amorphous Si2N2O substrate exposing 1.7 NH2, 3.4 OH and 3.4 NH sites per square nanometer, bis(cyclopentadienyl)ruthenium adsorbed, 1.18 nm² cell, gas at 10 Pa | transition-state theory on ωB97M-V//r2SCAN+rVV10 (remark: not checked against measurements; one patch of a glass that a learned potential made; the slab has a lower form) | log10(θ) at adsorption-desorption equilibrium for the intact molecule, 250 °C, reactions ignored -5.1